Relaxed structures from a DFT study of O3 adsorbed on Ge(111), with one H on each top Ge atom

They can include metastable forms and reference structures, such as a clean host or a free molecule. Learned potentials proposed many of the starting structures, and made any amorphous part.

A slab (Ge54H18O3), relaxed in r2SCAN+rVV10 with the first 27 atoms held:
75
Lattice="11.9997 0 0 -5.9999 10.3921 0 0 0 27" pbc="T T F"
H 0 0 5
H 4 0 5
H 8 0 5
H -2 3.464 5
H 2 3.464 5
H 6 3.464 5
H -4 6.928 5
H 0 6.928 5
H 4 6.928 5
Ge 0 0 6.541
Ge 4 0 6.541
Ge 8 0 6.541
Ge -2 3.464 6.541
Ge 2 3.464 6.541
Ge 6 3.464 6.541
Ge -4 6.928 6.541
Ge 0 6.928 6.541
Ge 4 6.928 6.541
Ge 0 2.309 7.358
Ge 4 2.309 7.358
Ge 8 2.309 7.358
Ge -2 5.773 7.358
Ge 2 5.773 7.358
Ge 6 5.773 7.358
Ge -4 9.237 7.358
Ge 0 9.237 7.358
Ge 4 9.237 7.358
Ge 0.004 2.306 9.792
Ge 4.002 2.318 9.796
Ge 8.005 2.31 9.792
Ge -2.002 5.763 9.795
Ge 2.015 5.759 9.797
Ge 5.997 5.763 9.802
Ge -3.998 9.234 9.791
Ge 0.005 9.226 9.781
Ge 4.009 9.234 9.792
Ge 5.999 1.147 10.588
Ge 2.003 1.154 10.611
Ge 10.001 1.153 10.616
Ge 0.003 4.618 10.613
Ge 7.994 4.616 10.642
Ge -1.997 8.08 10.601
Ge 2.002 8.076 10.597
Ge 6.004 8.076 10.622
Ge 4.005 4.617 10.678
Ge 2.008 1.155 13.046
Ge 6.01 1.152 13.01
Ge 0.009 4.614 13.049
Ge -1.987 8.082 13.029
Ge 2.015 8.072 13.024
Ge 10.007 1.15 13.053
Ge 4.011 4.614 13.148
Ge 8.003 4.619 13.092
Ge 6.013 8.077 13.061
Ge 4.015 0.002 13.814
Ge -1.989 3.461 13.842
Ge -3.979 6.943 13.849
Ge 0.01 6.931 13.818
Ge -5.991 10.389 13.832
Ge 1.996 10.383 13.811
Ge 6.015 3.437 13.888
Ge 1.989 3.452 13.863
Ge 4.008 6.951 13.875
H 0.013 0.002 15.373
H 6.063 3.178 15.398
H -1.969 3.449 15.382
H 1.92 3.403 15.397
H 0.011 6.941 15.358
H -3.914 7 15.38
H 3.928 7.138 15.395
H -1.97 10.389 15.354
H 1.981 10.38 15.352
O 5.997 5.599 15.937
O 4.021 4.728 16.3
O 5.11 5.206 16.8

A slab (Ge54H18O3), relaxed in r2SCAN+rVV10 with the first 27 atoms held:
75
Lattice="11.9997 0 0 -5.9999 10.3921 0 0 0 27" pbc="T T F"
H 0 0 5
H 4 0 5
H 8 0 5
H -2 3.464 5
H 2 3.464 5
H 6 3.464 5
H -4 6.928 5
H 0 6.928 5
H 4 6.928 5
Ge 0 0 6.541
Ge 4 0 6.541
Ge 8 0 6.541
Ge -2 3.464 6.541
Ge 2 3.464 6.541
Ge 6 3.464 6.541
Ge -4 6.928 6.541
Ge 0 6.928 6.541
Ge 4 6.928 6.541
Ge 0 2.309 7.358
Ge 4 2.309 7.358
Ge 8 2.309 7.358
Ge -2 5.773 7.358
Ge 2 5.773 7.358
Ge 6 5.773 7.358
Ge -4 9.237 7.358
Ge 0 9.237 7.358
Ge 4 9.237 7.358
Ge 0.007 2.309 9.791
Ge 4.012 2.305 9.79
Ge 8.007 2.407 9.797
Ge -2.084 5.711 9.806
Ge 6.104 5.707 9.798
Ge 2.004 5.757 9.79
Ge -3.985 9.226 9.791
Ge 0.003 9.232 9.788
Ge 4.015 9.228 9.783
Ge 1.999 1.153 10.613
Ge 6.027 1.169 10.589
Ge 9.971 1.169 10.575
Ge -0.033 4.633 10.608
Ge 4.028 4.635 10.587
Ge -1.999 8.046 10.602
Ge 6.003 8.045 10.578
Ge 2.003 8.081 10.596
Ge 7.996 4.614 10.983
Ge 2.013 1.148 13.047
Ge 6.017 1.151 13.019
Ge 10.002 1.156 12.996
Ge 0.013 4.626 13.048
Ge 4.017 4.617 13.016
Ge -1.973 8.07 13.037
Ge 2.02 8.081 13.024
Ge 6.019 8.061 13.002
Ge 8.014 0.003 13.814
Ge 2.014 3.473 13.814
Ge 0.027 6.938 13.843
Ge 4.016 6.928 13.815
Ge -1.98 10.382 13.811
Ge 5.992 10.381 13.794
Ge -1.859 3.395 14.01
Ge 5.874 3.384 13.982
Ge 8 4.599 13.952
Ge -3.975 7.066 13.99
H 5.972 10.371 15.335
H 8.023 0.004 15.354
H 2.027 3.479 15.354
H 4.02 6.932 15.355
H 0.08 6.977 15.375
H -1.968 10.385 15.351
H -1.512 3.037 15.466
H 5.492 3.165 15.459
H -4.063 7.516 15.459
O -2.167 5.58 15.754
O 7.831 4.541 15.918
O 8.948 5.127 16.585

A slab (Ge54H18O3), relaxed in r2SCAN+rVV10 with the first 27 atoms held:
75
Lattice="11.9997 0 0 -5.9999 10.3921 0 0 0 27" pbc="T T F"
H 0 0 5
H 4 0 5
H 8 0 5
H -2 3.464 5
H 2 3.464 5
H 6 3.464 5
H -4 6.928 5
H 0 6.928 5
H 4 6.928 5
Ge 0 0 6.541
Ge 4 0 6.541
Ge 8 0 6.541
Ge -2 3.464 6.541
Ge 2 3.464 6.541
Ge 6 3.464 6.541
Ge -4 6.928 6.541
Ge 0 6.928 6.541
Ge 4 6.928 6.541
Ge 0 2.309 7.358
Ge 4 2.309 7.358
Ge 8 2.309 7.358
Ge -2 5.773 7.358
Ge 2 5.773 7.358
Ge 6 5.773 7.358
Ge -4 9.237 7.358
Ge 0 9.237 7.358
Ge 4 9.237 7.358
Ge 0.013 2.307 9.793
Ge 4.022 2.332 9.808
Ge 8.007 2.292 9.792
Ge -2.001 5.763 9.795
Ge 2.009 5.77 9.804
Ge 6.009 5.752 9.813
Ge -4.013 9.237 9.796
Ge 3.99 9.24 9.798
Ge -0.052 9.261 9.758
Ge 1.942 8.107 10.503
Ge 2.024 1.161 10.598
Ge 6.011 1.151 10.62
Ge 10.018 1.151 10.617
Ge 0.009 4.616 10.606
Ge 8.012 4.593 10.628
Ge -2.016 8.073 10.598
Ge 5.985 8.063 10.619
Ge 4.014 4.643 10.71
Ge 1.773 8.098 12.899
Ge 2.087 1.171 13.028
Ge 6.099 1.19 13.05
Ge 0.022 4.616 13.041
Ge -2.026 8.101 13.027
Ge 10.059 1.114 13.057
Ge 8.063 4.569 13.067
Ge 6.214 8.149 13.058
Ge 4.114 4.294 13.207
O 3.048 6.875 13.309
Ge 0.117 0.047 13.833
Ge 4.094 0.012 13.807
Ge -1.936 3.428 13.835
Ge -0.096 6.919 13.819
Ge 2.056 10.332 13.815
Ge 1.971 3.438 13.877
Ge -3.909 6.872 13.871
Ge 6.232 3.44 14.187
Ge 4.399 7.318 14.352
O 4.481 5.522 14.766
O 5.725 5.068 15.335
H -1.956 10.381 15.349
H 0.111 0.025 15.375
H -1.93 3.435 15.376
H 1.927 3.375 15.413
H -3.888 6.941 15.405
H -0.007 6.969 15.355
H 2.038 10.291 15.355
H 6.694 2.821 15.527
H 3.941 7.991 15.653

A slab (Ge54H18O3, net moment 1 μB), relaxed in r2SCAN+rVV10 with the first 27 atoms held:
75
Lattice="11.9997 0 0 -5.9999 10.3921 0 0 0 27" pbc="T T F"
H 0 0 5
H 4 0 5
H 8 0 5
H -2 3.464 5
H 2 3.464 5
H 6 3.464 5
H -4 6.928 5
H 0 6.928 5
H 4 6.928 5
Ge 0 0 6.541
Ge 4 0 6.541
Ge 8 0 6.541
Ge -2 3.464 6.541
Ge 2 3.464 6.541
Ge 6 3.464 6.541
Ge -4 6.928 6.541
Ge 0 6.928 6.541
Ge 4 6.928 6.541
Ge 0 2.309 7.358
Ge 4 2.309 7.358
Ge 8 2.309 7.358
Ge -2 5.773 7.358
Ge 2 5.773 7.358
Ge 6 5.773 7.358
Ge -4 9.237 7.358
Ge 0 9.237 7.358
Ge 4 9.237 7.358
Ge 0.001 2.32 9.802
Ge 4.002 2.308 9.792
Ge 7.995 2.309 9.791
Ge -1.997 5.778 9.806
Ge 2.005 5.774 9.788
Ge 6.008 5.763 9.794
Ge -3.976 9.231 9.8
Ge 0.008 9.234 9.79
Ge 4.021 9.235 9.775
Ge 9.991 1.147 10.598
Ge 1.994 1.156 10.615
Ge 5.995 1.151 10.617
Ge 3.997 4.619 10.622
Ge 8.006 4.614 10.631
Ge 2.009 8.086 10.599
Ge 6.005 8.081 10.601
Ge 0 4.641 10.663
Ge -1.979 8.081 10.664
Ge 9.976 1.117 13.017
Ge 1.982 1.152 13.048
Ge 1.913 8.004 13.007
Ge 5.993 8.065 13.025
Ge 5.994 1.147 13.054
Ge 0.013 4.609 13.124
Ge 4.012 4.619 13.06
Ge 8.018 4.61 13.072
Ge -2.004 8.102 13.121
Ge 6.008 3.459 13.838
Ge 7.973 6.924 13.849
Ge 3.954 6.951 13.799
Ge 1.967 10.323 13.807
Ge 5.972 10.375 13.815
Ge 3.977 0.027 13.856
Ge 9.983 3.418 13.885
Ge 2.015 3.456 13.859
Ge -0.229 6.85 14.232
H 3.973 6.956 15.341
H 1.99 10.342 15.348
H 3.979 0.066 15.393
H 9.926 3.235 15.404
H 2.038 3.429 15.398
H 6.001 3.452 15.378
O -1.36 5.764 15.355
H 7.859 6.923 15.378
H 5.969 10.377 15.355
H 0.482 7.443 15.466
O -1.872 7.72 16.538
O -1.753 6.48 16.663

A slab (Ge54H18O3, net moment 1 μB), relaxed in r2SCAN+rVV10 with the first 27 atoms held:
75
Lattice="11.9997 0 0 -5.9999 10.3921 0 0 0 27" pbc="T T F"
H 0 0 5
H 4 0 5
H 8 0 5
H -2 3.464 5
H 2 3.464 5
H 6 3.464 5
H -4 6.928 5
H 0 6.928 5
H 4 6.928 5
Ge 0 0 6.541
Ge 4 0 6.541
Ge 8 0 6.541
Ge -2 3.464 6.541
Ge 2 3.464 6.541
Ge 6 3.464 6.541
Ge -4 6.928 6.541
Ge 0 6.928 6.541
Ge 4 6.928 6.541
Ge 0 2.309 7.358
Ge 4 2.309 7.358
Ge 8 2.309 7.358
Ge -2 5.773 7.358
Ge 2 5.773 7.358
Ge 6 5.773 7.358
Ge -4 9.237 7.358
Ge 0 9.237 7.358
Ge 4 9.237 7.358
Ge 0.009 2.307 9.791
Ge 4.018 2.304 9.79
Ge 8.014 2.425 9.793
Ge -2.092 5.704 9.799
Ge 6.123 5.701 9.793
Ge 2.01 5.755 9.791
Ge -3.984 9.223 9.791
Ge 0.004 9.233 9.791
Ge 4.019 9.234 9.784
Ge 2 1.155 10.617
Ge 6.034 1.178 10.595
Ge 9.966 1.174 10.58
Ge -0.036 4.637 10.601
Ge 4.038 4.639 10.591
Ge -2.002 8.042 10.606
Ge 6 8.041 10.58
Ge 2.003 8.082 10.601
Ge 7.997 4.618 11.013
Ge 6.024 1.16 13.028
Ge 10.001 1.159 13.006
Ge 0 4.618 13.038
Ge 4.03 4.617 13.023
Ge -1.989 8.063 13.044
Ge 2.013 8.075 13.033
Ge 6.019 8.06 13.006
Ge 2.013 1.148 13.05
Ge 2.011 3.478 13.806
Ge 0.014 6.928 13.839
Ge 4.013 6.927 13.82
Ge -1.977 10.384 13.809
Ge 2.012 10.39 13.819
Ge 5.988 10.377 13.792
Ge -1.874 3.385 14.005
Ge 5.883 3.388 14.022
Ge -3.998 7.06 14.003
Ge 8.011 4.61 14.185
H 2.018 3.487 15.346
H -1.967 10.386 15.35
H 5.97 10.368 15.333
H 8.02 0.001 15.359
H 0.055 6.947 15.375
H 4.019 6.929 15.36
H -1.463 3.08 15.461
H 5.433 3.134 15.475
H -4.062 7.559 15.462
O 7.776 4.483 16.061
O -2.204 5.641 16.131
O 8.894 5.13 16.849
